Simulation summary

## antiparallel SnSe2/HfSe2 heterobilayer with AbC BaC stacking (SnSe2 on top), stacking listed bottom to top, anions in uppercase, layers strained to a common in-plane lattice constant
rev-vdW-DF2 results
remark: not checked against measurements
calculated band gap Eg: 0.46 eV

## ZnInGaO4 [R3m], vanadium (V, which isn't a vacancy) on Ga's site
r²SCAN with HSE06 band edges results
remark: such peaks were too low in GaN; this method missed its lab check on levels
luminescence peak if a centre of charge +1 captures a hole radiatively: 0.92 eV

## homogeneous gas-phase silylation step CuI + Si2H6 → Cu(SiH3) + SiH3I
transition-state theory with Eckart tunneling on CCSD(T)//ωB97X-D3(BJ) results
remark: not checked against measurements; overstated, as the saddle lies below the reactants; its basis overbinds saddles with such heavy atoms, so the barrier is probably too low
log10 rate constant (cm3 molecule-1 s-1, 100 °C, high-P limit): -13.5
log10 rate constant (cm3 molecule-1 s-1, 200 °C, high-P limit): -12.6
log10 rate constant (cm3 molecule-1 s-1, 300 °C, high-P limit): -12.3
log10 rate constant (cm3 molecule-1 s-1, 400 °C, high-P limit): -12.3

## borophosphosilicate glass with a 3:2:14 molar ratio of boron to phosphorus to silicon (model composition Si28B6P4O75), reaction Si-O + H2O → Si-OH + H-O of one molecule with one Si-O bond, local geometry of one 1.66 Å bond selected for an energetically low transition state: target Si linked to 4 O, outgoing O to 1 P and 1 Si at 123° relative to the reacting bond
rev-vdW-DF2 on r²SCAN+rVV10 geometries results
remark: the same calculation in r2SCAN+rVV10 missed its lab check on reaction energies; the glass is a bond-switching model; other bonds change too; the molecule splits at another bond first
ΔE_rxn (vs. free molecule + empty glass, negative = favourable): -0.40 eV

## the gas-phase dissociation Mn(MeCp)(CO)2⁺ → Mn(CO)2⁺ + MeCp
ωB97M-V//ωB97X-D3(BJ) results
remark: not checked against measurements
dissociation energy D_0: 3.41 eV

## Ru(10-15) with adsorbed CH3CH2C(C)(O)CHCC
rev-vdW-DF2 results
sum of net atomic Bader charges over the adsorbate: -1.67 e
ΔΦ (after minus before adsorption) at one adsorbate per 1.35 nm²: -0.13 eV
highest adsorbate normal-mode frequency (harmonic approximation): 3015 1/cm

## C at the coincidence boundary between Mo (110) and Ru (0001), interfacial solute density of one atom per 1.05 nm², 15:16 surface cells in coincidence at 24.7°, ruthenium layer strained by 3% and 0.9%
RPBE results
remark: the same calculation in r2SCAN missed its lab check; an idealized interface, with no sites tried inside the Ru
Rice-Wang change in work of separation per solute atom, solute on the Ru fracture surface (negative if embrittling): -0.36 eV

## molybdenum mononitride (MoN) [#62], Cu_i
r2SCAN results
remark: not checked against measurements; the perfect host can distort, which makes this less sure
solution energy of Cu relative to bulk Cu: 6.53 eV

## hydroxylated α-Al2O3(0001), with 15.3 bridging OH per nm², reaction O-H* + O-ZrCl3* → (O)2ZrCl2* + HCl (later ligand exchange; following O-H* + ZrCl4 → O-ZrCl3* + HCl; the grafted Zr is bonded to one O and two OH of the surface), 1.37 nm² cell
transition-state theory on r²SCAN+rVV10 results
remark: this method missed its lab check on barriers; other bonds change too; the products lie above the transition state
lg(k/s⁻¹) at 100 °C: -7.1
lg(k/s⁻¹) at 200 °C: -2.8
lg(k/s⁻¹) at 300 °C: 0.0
lg(k/s⁻¹) at 400 °C: 2.0

## pristine Mo(110), reaction Mo(MeCp)(CO)2(NO) → Mo(MeCp)(CO)2(NO)* (between the inhibitors; Mo(MeCp)(CO)2(NO) = dicarbonyl(methylcyclopentadienyl)(nitrosyl)molybdenum) at a full inhibitor layer of (dimethylamino)trimethylsilane (bound by SiMe3(NMe2) → SiC5H14N* + ½ H2; 2.0 per nm²), surface cell area 1.54 nm²
optB88-vdW//r²SCAN+rVV10 results
remark: not checked against measurements; the inhibitors move aside, over an unknown barrier
ΔEr for forming the adsorbed products from the non-interacting reactants: -5.03 eV

## SiH2Br* → SiHBr* + H* on the Mo/Si-terminated (110) surface of tetragonal MoSi2
harmonic transition-state theory on RPBE//rev-vdW-DF2 results
remark: a lower path, on which other bonds change too, may exist; further bonds break past the saddle
log10 of the rate constant of the forward reaction in s⁻¹ at 200 °C: 6.5
log10 of the rate constant of the forward reaction in s⁻¹ at 300 °C: 7.5
log10 of the rate constant of the forward reaction in s⁻¹ at 400 °C: 8.2
log10 of the reverse rate coefficient in s⁻¹ per surface site at 300 °C, for unit coverages of the reacting species: 6.3

## gaseous BMe(OEt), name: ethoxo(methyl)boron
binary-encounter-Bethe (BEB) theory on Hartree-Fock orbitals with an ωB97M-V threshold results
remark: not checked against measurements
ionization rate constant Kiz for Maxwellian electrons at Te = 2 eV: 4.9e-16 m³/s
ionization rate constant Kiz for Maxwellian electrons at Te = 3 eV: 2.7e-15 m³/s
ionization rate constant Kiz for Maxwellian electrons at Te = 5 eV: 1.5e-14 m³/s
ionization rate constant Kiz for Maxwellian electrons at Te = 10 eV: 7.6e-14 m³/s